Calculations on MnCd2S3 (P6_3mc) (at the lattice parameters of Cd2ZnS3) with SCAN+rVV10 yield a maximum atom-resolved spin moment of 4.433 μ_B.
Calculations on Ag3PSe4 (P-43m) with r²SCAN yield an average volume per atom of 25.3 Å^3/atom.